Calculated properties

crystal; symmetry; case; method; remark; result; lab value
CaCoAuGe2; I-4m2; -; DFT-PBEsol; -; cell volume per atom 17.8 Å³/atom; -
MgCuAgSnTe4; P2; 2 + 2 superlattice; DFT-PBEsol; -; heat of formation -0.26 eV per atom; -
Ti6WIr5; Cmmm; -; DFT-r2SCAN; -; "unit cell dimension a 4.303 Å; lattice parameter b 12.92 Å; lattice constant c 6.454 Å; ρ 13.26 g cm⁻³; ⟨d_NN⟩ 2.672 Å; mean Ti–neighbor distance (14 nearest neighbors) 2.868 Å"; -
TiAu2; P6/mmm; -; DFT-HSE06; -; calculated E_g 0.00 eV; -
LaScPd2Ga2; P-3m1; -; DFT-r2SCAN; -; heat of formation -0.91 eV per atom; -
ordered ZnS0.5Te0.5; I-42d; -; DFT-PBEsol; -; heat of formation -0.57 eV per atom; -
Cd2HgSe2Te; Imm2; -; DFT-HSE06; -; "unit cell dimension a 4.456 Å; lattice parameter b 4.463 Å; lattice constant c 18.77 Å; ρ 6.324 g cm⁻³; ⟨d_NN⟩ 2.701 Å; mean Hg–neighbor distance (4 nearest neighbors) 2.753 Å"; -
zinc-blende CdSe; -; -; DFT (LDA); -; calculated E_g 0.37 eV; band gap 1.7 eV (zincblende, 300 K)
ordered PbSe0.5S0.5; R-3m; 1 + 1 superlattice; RPA@r2SCAN; -; heat of formation -0.67 eV per atom; -
CrSCl; -; freestanding sheet, two layers, turned 180°, Cl over Cr; TM; -; net spin moment 1.00 μB/atom; -
Te2Se; -; freestanding sheet; HSE12s; doubtful; electron affinity (EA) 4.79 eV; -
CsSrSb; P4/nmm; -; DFT-PBEsol; -; heat of formation -0.81 eV per atom; -